At the DFT (r2SCAN) level, scandium oxychloride (space group Pmmn, orthorhombic) shows a theoretical energy band gap of 4.78 eV.

According to r²SCAN+rVV10, KAu₃S₂ (space group P-3m1, trigonal) has a mass per unit volume of 7.55 g/cm^3, an E_hull (compound itself excluded from the hull) of 27 meV atom⁻¹ and a cohesive energy Ec of 3.52 eV/atom.

According to DFT (r2SCAN), BeInAlTe₄ (space group I-4, tetragonal) has an E_f of -0.50 eV/atom.

At the DFT (r2SCAN) level, TaFeGe (space group Pnma, orthorhombic) shows a magnetization M of 0.00 μB/atom.